First-principles data

r2SCAN+rVV10 predicts that Cd2Ge2As3P (space group C2) has a lattice thermal conductivity along a at 300 K by the Boltzmann equation in r2SCAN of 6.86 W/(m K), a lattice thermal conductivity along b at 300 K by the Boltzmann equation in r2SCAN of 7.31 W/(m K), a lattice thermal conductivity along c at 300 K by the Boltzmann equation in r2SCAN of 7.29 W/(m K), a free path beyond which half of the heat is carried at 300 K by the Boltzmann equation in r2SCAN of 219.8 nm, a mean lattice thermal conductivity with one isotope of each element at 300 K by the Boltzmann equation in r2SCAN of 7.26 W/(m K) and a share of the heat-carrying phonons' scattering that is by four-phonon collisions at 300 K by the Boltzmann equation in r2SCAN of 12.8 %.

LDA predicts that Al3NiHf2 (space group R-3m) has a repulsion by spin fluctuations μₛ of 0.21.

r2SCAN+rVV10 gives the (010) GaSc2P surface (space group Cmcm) a work function of 3.99 eV.

HSEsol gives Ag2Al2Te3Se (space group C2) an energy of formation of -0.53 eV per atom.

G0W0@r2SCAN predicts that BaSi (space group Cmcm) has a lifetime of electrons at 2 eV by G0W0 of 3.48 fs, an inelastic mean free path of electrons at 2 eV by G0W0 of 2.2 nm, an inelastic mean free path of electrons at 5 eV by G0W0 of 0.8 nm, a lifetime of holes at 2 eV by G0W0 of 4.5 fs and an inelastic mean free path of holes at 2 eV by G0W0 of 1.4 nm.

r2SCAN+rVV10 gives the (10-1) Bi4CaS7 surface (space group Cm) a surface energy of 0.53 J/m².

Ziman's formula (on r2SCAN's electron-phonon coupling, with PBEsol's spin-orbit correction) predicts that ZnHf2 (space group I4/mmm) has a rise of the phonon-limited resistivity with temperature at 300 K of 0.350 % per K.

r2SCAN predicts that KCuSn2 (space group Cmcm) has a resistivity at 300 K of 34.3 μΩ cm.

r2SCAN predicts that Bi2Ba5O2 (space group Ima2) has an electronic permittivity by r2SCAN of 7.50.

r2SCAN+U with the gap of HSE06, with independent particles gives V2ScO6 (space group Cm) a film's extinction coefficient k at 248 nm of 0.43 and a film's refractive index n at 248 nm of 2.60.

r2SCAN gives Ag2GeTeSe2 (space group Imm2) a shear modulus of 12 GPa and a Young's modulus of 33 GPa.

r2SCAN+U gives Mg2V3O8 (space group P63mc) a bulk modulus of 152 GPa.